First-principles data

When the (10-10) surface of Hf2TiC3 in P-3m1 (11.2 Å film) is calculated with DFT-PBE, the surface energy σ is 3.79 J/m². When the (100) face of TiSnO4 in #65 (t_film = 10.0 Å) is calculated with SCAN (remark: doubtful: it includes the strain energy of another functional's geometry), the surface energy σ is 1.37 J/m². When the (11-20) face of Au3AgIn in #156 (t_film = 9.2 Å) is calculated with PET-OMat-S (machine-learned potential), the surface energy σ is 0.60 J/m². We ran DFT-r2SCAN on the (100) face of ThCu2Si2 in #129 (t_film = 4.1 Å) and found that its surface energy σ is 1.48 J/m². We ran PET-OMAD-S (machine-learned potential) on the (010) face of GeSi2N4 in #11 (t_film = 7.5 Å) and found that its surface energy σ is 2.55 J/m². Experimentally, the (001) surface of KCl (Fm-3m) has a surface energy of 0.11 J/m² ((001) face, extrapolated to 0 K, cleavage or contact angle). When the (001) surface of rock-salt KCl in Fm-3m (18.7 Å film) is calculated with PBE+D3 (remark: doubtful: it includes the strain energy of another functional's geometry), the surface energy σ is 0.23 J/m². We ran vdW-DF-cx on the (010) face of CrTiHfN3 in #44 (t_film = 6.5 Å) (remark: doubtful: it includes the strain energy of another functional's geometry) and found that its surface energy σ is 1.72 J/m². We ran r²SCAN+rVV10 on the (001) face of Ni2Cu5 in #12 (t_film = 14.9 Å) (remark: doubtful: it includes the strain energy of another functional's geometry) and found that its surface energy σ is 2.39 J/m².